Simulation summary

We ran PBEsol on Au5Ni4 in C2/m, #12 and found that its mass density is 15.94 g/cm3, its mean distance to the closest neighbouring atom is 2.642 Å, its lattice parameter a is 8.757 Å, its b is 3.683 Å, its unit cell dimension c is 8.292 Å and its β angle of the conventional unit cell is 108.2 °.